First-principles data

Experiment gives undoped RbBr (rocksalt, Fm-3m) a band gap of 7.4 eV. At the HSEsol level, calcium on the rubidium site (CaRb) in RbBr (space group Immm) (biaxial ε$_∥$ = +3% on (110), doping level 1/16) shows a calculated largest eigenvalue gap in the neighborhood of the Fermi level of 4.688 eV, a calculated ε(lowest unoccupied) − ε(highest occupied) of 0.000 eV, a total magnetization of the cell of 0.968 μ_B and a largest local spin magnetic moment μ$_{spin}$ of 0.017 μ_B.